{"compound": "interstitial hydrogen in amorphous indium gallium zinc oxide (In:Ga:Zn = 4:1:1)", "system": "S3 (174-atom structural model)", "method": "r2SCAN + transition-state theory", "remark": "a learned potential made the glass; the activation energy is too high, to judge by measurements", "E_a of defect diffusion in charge state +1, 100–400 °C [eV]": 1.17, "log D_0 (base 10, D_0 in cm²/s) from the Arrhenius relation D = D_0 exp(-E_a/kT), q = +1, 100 to 400 °C": -1.9}
{"compound": "interstitial H in amorphous In2O3 (in cells of 150 atoms)", "system": "150-atom sample no. 2", "method": "HISS + transition-state theory with r2SCAN prefactors", "remark": "a learned potential made the glass; the activation energy is too high, to judge by measurements on In-Ga-Zn oxides", "E_a of defect diffusion in charge state +1, 100–400 °C [eV]": 1.41, "log D_0 (base 10, D_0 in cm²/s) from the Arrhenius relation D = D_0 exp(-E_a/kT), q = +1, 100 to 400 °C": -1.5}
{"compound": "interstitial hydrogen in amorphous indium silicon oxide (In:Si = 5:1)", "system": "S2 (155-atom structural model)", "method": "DD-PBE0 + transition-state theory with r2SCAN prefactors", "remark": "a learned potential made the glass; the activation energy is too high, to judge by measurements on In-Ga-Zn oxides", "E_a of defect diffusion in charge state +1, 100–400 °C [eV]": 1.30, "log D_0 (base 10, D_0 in cm²/s) from the Arrhenius relation D = D_0 exp(-E_a/kT), q = +1, 100 to 400 °C": -1.3}
{"compound": "interstitial hydrogen in amorphous indium gallium zinc oxide (In:Ga:Zn = 1:1:2)", "system": "S3 (162-atom structural model)", "method": "DD-PBE0 + transition-state theory with r2SCAN prefactors", "remark": "a learned potential made the glass; the activation energy is too high, to judge by measurements", "E_a of defect diffusion in charge state +1, 100–400 °C [eV]": 0.91, "log D_0 (base 10, D_0 in cm²/s) from the Arrhenius relation D = D_0 exp(-E_a/kT), q = +1, 100 to 400 °C": -1.9}
{"compound": "interstitial H in amorphous In-Ga-Zn oxide (In:Ga:Zn = 1:2:1)", "system": "171-atom sample no. 8", "method": "HSE06 + transition-state theory with r2SCAN prefactors", "remark": "a learned potential made the glass; the activation energy is too high, to judge by measurements", "E_a of defect diffusion in charge state +1, 100–400 °C [eV]": 1.44, "log D_0 (base 10, D_0 in cm²/s) from the Arrhenius relation D = D_0 exp(-E_a/kT), q = +1, 100 to 400 °C": -1.2}
{"compound": "interstitial hydrogen in amorphous SnO₂", "system": "S4 (156-atom structural model)", "method": "r2SCAN + transition-state theory", "remark": "a learned potential made the glass; the activation energy is too high, to judge by measurements on In-Ga-Zn oxides", "E_a of defect diffusion in charge state +1, 100–400 °C [eV]": 1.22, "log D_0 (base 10, D_0 in cm²/s) from the Arrhenius relation D = D_0 exp(-E_a/kT), q = +1, 100 to 400 °C": -1.4}
{"compound": "interstitial H in amorphous In-W oxide (In:W = 14:1)", "system": "mean over samples", "method": "r2SCAN + transition-state theory", "remark": "a learned potential made the glass; the activation energy is too high, to judge by measurements on In-Ga-Zn oxides", "E_a of defect diffusion in charge state +1, 100–400 °C [eV]": 1.22}
{"compound": "interstitial hydrogen in amorphous indium tin oxide (In:Sn = 5:1)", "system": "S3 (155-atom structural model)", "method": "r2SCAN + transition-state theory", "remark": "a learned potential made the glass; the activation energy is too high, to judge by measurements on In-Ga-Zn oxides", "E_a of defect diffusion in charge state +1, 100–400 °C [eV]": 1.34, "log D_0 (base 10, D_0 in cm²/s) from the Arrhenius relation D = D_0 exp(-E_a/kT), q = +1, 100 to 400 °C": -0.6}
{"compound": "missing oxygen atom in amorphous In-Ga oxide with an In-to-Ga atomic ratio of 1:2", "system": "S4 (180-atom structural model)", "method": "HSE06 (relaxed in HSE06) + transition-state theory with r2SCAN prefactors", "remark": "a learned potential made the glass; not checked against measurements; corrected for the glass's own relaxation", "E_a of defect diffusion in charge state +2, 100–400 °C [eV]": 1.42, "log D_0 (base 10, D_0 in cm²/s) from the Arrhenius relation D = D_0 exp(-E_a/kT), q = +2, 100 to 400 °C": -0.7}
{"compound": "interstitial hydrogen in amorphous tin zinc oxide (Sn:Zn = 1:2)", "system": "S3 (154-atom structural model)", "method": "HSE06 (relaxed in HSE06) + transition-state theory with r2SCAN prefactors", "remark": "a learned potential made the glass; the activation energy is too high, to judge by measurements on In-Ga-Zn oxides", "E_a of defect diffusion in charge state +1, 100–400 °C [eV]": 1.17, "log D_0 (base 10, D_0 in cm²/s) from the Arrhenius relation D = D_0 exp(-E_a/kT), q = +1, 100 to 400 °C": -1.5}
{"compound": "O-site vacancy in amorphous quaternary In–Ga–Zn–O, In:Ga:Zn = 2:1:1", "system": "S7 (171-atom structural model)", "method": "HISS + transition-state theory with r2SCAN prefactors", "remark": "a learned potential made the glass; not checked against measurements; corrected for the glass's own relaxation", "E_a of defect diffusion in charge state +2, 100–400 °C [eV]": 1.54, "log D_0 (base 10, D_0 in cm²/s) from the Arrhenius relation D = D_0 exp(-E_a/kT), q = +2, 100 to 400 °C": -0.6}